Computed values

transition-state theory on rev-vdW-DF2//r2SCAN+rVV10 run on hydroxylated α-cristobalite SiO2(101) with 4.9 single silanols per nm², reaction O-Mn(EtCp)* + N2H4 → O-Mn(NHNH2)* + EtCpH (co-reactant's ligand exchange; following O-H* + Mn(EtCp)2 → O-Mn(EtCp)* + EtCpH; the grafted Mn is bonded to one O and one OH of the surface), 1.63 nm² slab cell (remark: r2SCAN+rVV10 missed its lab check on barriers; the products lie above the transition state) finished: log₁₀ of the first-order rate constant for reaction from the adsorbed state, in s⁻¹, at 300 °C = 5.5, log₁₀ of the first-order rate constant for reaction from the adsorbed state, in s⁻¹, at 400 °C = 6.5
HSE06 on r2SCAN+rVV10 geometries run on wurtzite ZnO with Mn on 4.17% of the cation sites, stress-free, one quasi-random Zn46Mn2O48 cell (remark: this method missed its lab check) finished: theoretical E_gap (counting any defect levels) = 1.85 eV
r2SCAN ΔSCF on r2SCAN+rVV10 geometries run on bare Mo(110) slab, N atom (in C8H24N4Ta; bonded to 2 C and Ta, and to Mo of the surface; N-C 1.46 to 1.47 Å, N-Ta 2.15 Å, N-surface Mo 2.27 Å) of reacted Ta(NMe2)5 (split into C8H24N4Ta (on Mo) and C2H6N (on Mo)), adsorbate coverage of 0.89 per nm² (remark: not checked against measurements; other products may be lower) finished: core-level N 1s binding-energy shift (relative to N bonded to 2 C and Ta in gaseous Ta(NMe2)5, a mean over 5 such atoms, after adding the adsorbate-free surface's work function) = 0.71 eV, initial-state part of the N 1s shift (relative to N bonded to 2 C and Ta in gaseous Ta(NMe2)5, a mean over 5 such atoms, after adding the adsorbate-free surface's work function) = 2.79 eV, final-state (screening) part of the N 1s shift (relative to N bonded to 2 C and Ta in gaseous Ta(NMe2)5, a mean over 5 such atoms, after adding the adsorbate-free surface's work function) = -2.08 eV
PBEsol run on theta-tantalum(III) nitride (P-6m2, no. 187), (V_Ta + Mo_Ta) complex, in the lowest-energy configuration along its migration path (remark: not checked against measurements) finished: local magnetic moment on the solute atom = 0.0 Bohr magnetons, change in total magnetic moment due to the defect = 0.0 Bohr magnetons
rev-vdW-DF2 run on reaction Hf(NH2)CpCl2* → Hf(NH2)CpCl* + Cl* on Hf/N-terminated HfN(100) (remark: this method missed its lab check) finished: intrinsic activation energy of the surface step, from the adsorbed reactant = 0.31 eV
rev-vdW-DF2 run on C adatom on the ferromagnetic Ni(111) surface, 2.1 C/nm², most stable site finished: height h of C above the top atoms of the bare surface = 1.02 angstrom, closest carbon–nickel contact distance = 1.76 angstrom, AIM atomic charge q_C = -0.46 e, change in slab magnetic moment Δμ = -1.9 Bohr magnetons
r2SCAN+rVV10 run on bulk MgO (Fm-3m), etch reaction MgO(s) + 2 HCl(g) + PEt3(g) → MgCl2(PEt3)(g) + H2O(g) finished: ΔE_rxn per atom removed (overall reaction) = 0.21 eV
r2SCAN on r2SCAN+rVV10 geometries run on La2O3(0001) (hexagonal phase, clean surface), C atom (bonded to H and 2 C; one of 3 alike) of intact adsorbed aniline, adsorbate coverage of 0.83 per nm² finished: Bader charge on C in the ground state = -0.05 e, peak-to-peak variation of the initial-state carbon 1s shift among like atoms = 0.10 eV
r2SCAN ΔSCF on r2SCAN+rVV10 geometries run on bare Ta(110) slab, I atom (bonded to 4 Ta of the surface; one of 2 alike) of reacted SiH2I2 (split into SiH (on Ta), H (on Ta) and 2 × I (on Ta)), adsorbate coverage of 0.81 per nm² (remark: its lab check passed, but had no case like this; other products may be lower) finished: I 3d5/2 core-level binding energy relative to EF (calibrated against one experimental peak) = 620.43 eV
r2SCAN+rVV10 run on Sn/Ti(0001) (single adatom, B step, triangular microfacet) (remark: this method missed its lab check on barriers; the adatom is metastable, as it's lower once it enters or rearranges the surface) finished: migration barrier along the step bottom, by hopping = 0.184 eV, activation energy for hopping down over the step edge, starting at the upper edge = 0.897 eV, step-descent barrier by exchange, from the upper step edge = 0.062 eV
r2SCAN molecular dynamics run on bare Co(0001), recoil ejection of Co from the surface, kick along the outward normal to the Co atom, which has 9 Co-Co bonds to the surface and is outermost, 0.63 nm² cell at 0 K, one trajectory after a recoil of 6.708 eV finished: potential energy change at 12.77 fs = 0.54 eV, potential energy change at 23 fs = 1.18 eV, potential energy change at 36.3 fs = 2.15 eV, potential energy change at 48.68 fs = 3.03 eV, potential energy change at 65.88 fs = 4.07 eV, potential energy change at 86.93 fs = 5.02 eV
r2SCAN run on amorphous phase of In-Ga-Zn-O with 5:1:6 cation stoichiometry, O atom (bonded to 4 Zn; 3.08 Å from the defect) at an O vacancy holding two H (charge +2; as one H on metal and a hydroxyl; the missing O was bonded to 1 In and 2 Zn; nearest metals Zn at 1.9 Å, Zn at 2.0 Å, In at 2.2 Å, Zn at 2.7 Å and Zn at 3.1 Å) (remark: not checked against measurements; a learned potential made the glass; without the cell's charged background, about 0.2 eV higher per unit of positive charge; with the core hole its sign may differ) finished: O 1s binding energy shift in the initial-state approximation, relative to the O mean in the pristine film = 0.05 eV, initial-state O 1s core-level shift (CLS) from the same atom's binding energy in the pristine structure = -0.01 eV
r2SCAN run on hexagonal niobium diboride (P6/mmm, no. 191), vacancy-mediated migration of In, on the Nb sublattice, in a pair with one Nb vacancy (remark: not checked against measurements; the ideal crystal is unstable in this method) finished: solute–vacancy binding energy (positive = attractive) = 0.20 eV
RPBE//rev-vdW-DF2 run on reaction Al(acac)(CH3)2* → Al(acac)(CH3)* + CH3* on Al/Cu-terminated θ-CuAl2(101), acac: acetylacetonate (remark: this method puts whole depositions too far uphill) finished: reaction energy at infinite separation of the adsorbed species = -0.50 eV
r2SCAN run on amorphous phase of In-Ga-Zn-O with 1:2:1 cation stoichiometry, O atom (bonded to 1 In, 2 Ga and 1 Zn; 3.47 Å from the defect) at interstitial H (charge +1; as a hydroxyl; nearest metals Ga at 2.4 Å, Zn at 2.6 Å, Ga at 2.7 Å, Ga at 3.3 Å and In at 3.4 Å) (remark: not checked against measurements; a learned potential made the glass; without the cell's charged background, about 0.2 eV higher per unit of positive charge; with the core hole its sign may differ) finished: O 1s binding energy shift in the initial-state approximation, relative to the O mean in the pristine film = 0.42 eV, initial-state O 1s core-level shift (CLS) from the same atom's binding energy in the pristine structure = 0.14 eV
r2SCAN+rVV10 run on zinc-blende ZnS(110) with 1 ML of H2S (one per surface Zn), one-third dissociated into SH and H, band of the symmetric S-H stretch of hydrogen-bonded SH2 bonded to Zn (one mode per cell) at the reacting site after the step S-H* + MoO2Cl2 → S-MoO2Cl* + HCl, lateral cell size 1.2 nm² (remark: the product may have lower forms) finished: harmonic frequency ω = 2379 cm^-1, harmonic band position after H → D exchange = 1707 cm^-1
harmonic transition-state theory on rev-vdW-DF2 run on reaction Si3H8* → SiH3SiH2SiH2* + H* on Si-terminated PtSi(011) (axes b < a < c) precovered with 4.4 PF3 per nm², simulation cell of 1.58 nm² in the surface plane (remark: this method missed its lab check on clean surfaces' barriers; the layer has a lower arrangement that the search missed; the search may have missed a lower arrangement of the layer; the saddle is mainly another motion than the bond's breaking) finished: log10 of the rate constant of the forward reaction in s⁻¹ at 200 °C = 6.2, log10 of the rate constant of the forward reaction in s⁻¹ at 300 °C = 7.0, log10 of the rate constant of the forward reaction in s⁻¹ at 400 °C = 7.5, log10 of the probability of reaction per impinging gas molecule at 300 °C, provided the layer does not block it = -5.4
a collision-limit estimate on PBE0-D3(BJ) run on gas-phase reaction Ru(CO)5 → Ru(CO)4 + CO (remark: not checked against measurements) finished: log10 k∞ (s⁻¹), upper bound, 200 °C = 3.0
r2SCAN-D4//ωB97X-D3(BJ) run on gas-phase protolysis Nb((CH3)3CN)(N(CH3)2)3 + H2O2 → Nb((CH3)3CN)(N(CH3)2)2(OOH) + HN(CH3)2 (remark: the same calculation in ωB97M-V missed its lab check on activation energies; part of the path wasn't followed, so the barrier may be higher) finished: enthalpy barrier at 298 K with respect to the free reactants on the singlet potential energy surface = -48.4 kJ mol⁻¹
r2SCAN with semicore states run on amorphous phase of In-Ga-Zn-O with 3:2:1 cation stoichiometry, O atom (bonded to 1 In and 2 Ga at 1.88 to 2.21 Å), sample 6, generated by quenching, no defect introduced (remark: such values missed their lab check; a learned potential made the glass) finished: electric quadrupole coupling constant C_Q of the O-17 nucleus = 5.19 MHz
a mean-field microkinetic model on RPBE//rev-vdW-DF2 (worse than guessing on published processes) run on deposition of iridium on Ir(211) by thermal ALD cycles of Ir(CF3COCHCOCF3)(CO)2/H2, doses: 10 Pa for 2 s then 100 Pa for 10 s, with 5 s purges, hfac: hexafluoroacetylacetonate (remark: this model missed its lab check; every site acts as a step edge in the model; the precursor already loosens a ligand as it lands; the model has no sink for the precursor's carbon, so any that stays limits growth; no sign that the precursor is stable) finished: highest temperature of the ALD window, scanned from 50 to 400 °C = 400 °C
r2SCAN molecular dynamics run on pristine monoclinic HfO2(-111), one impact of a neutral 25 eV Xe atom, perpendicular incidence, aimed 0.1 Å off the highest Hf atom, path 1.69 Å from O (at the top) and 0.10 Å from Hf (0.9 Å below the top), substrate at 0 K, depths from the host's highest atom, positive downward, negative above (remark: one trajectory, not a mean) finished: shortest projectile–atom distance in the 73.1 fs snapshot = 2.41 angstrom, shortest projectile–atom distance in the 107.8 fs snapshot = 3.01 angstrom, shortest projectile–atom distance in the 140.1 fs snapshot = 3.31 angstrom, shortest projectile–atom distance in the 171.7 fs snapshot = 3.74 angstrom
r2SCAN run on hexagonal tungsten monocarbide (P-6m2, no. 187), WC-type phase, hydrostatically compressed to 4 GPa, then stretched along [0001], other stresses kept at their preload values, stress and strain measured from the preloaded state (remark: past the first instability in r2SCAN) finished: transverse strain ε_[2-1-10] under an applied tensile strain of 15% = -2.2 %, transverse strain ε_[2-1-10] under an applied tensile strain of 17.5% = -2.5 %, transverse strain ε_[2-1-10] under an applied tensile strain of 20% = -2.8 %, transverse strain ε_[2-1-10] under an applied tensile strain of 22.5% = -3.2 %, transverse strain ε_[2-1-10] under an applied tensile strain of 25% = -3.7 %, transverse strain ε_[2-1-10] under an applied tensile strain of 27.5% = -4.1 %
r2SCAN+rVV10 run on bare wz-ZnO(10-10) slab, etch step (*F)(*O)3ZnF → the surface without it + ZnF2(g) (ZnF2 leaving; once the site has reacted with 2 HF), periodic slab with a lateral area of 1.34 nm² (remark: not checked against measurements) finished: reaction energy (products separated) = 3.68 eV, desorption energy E_des of the volatile product = 1.93 eV